Simulation summary

Zr2PbBaO6 (I-42m) by DFT (PBEsol) (remark: doubtful) → me* 0.47 m0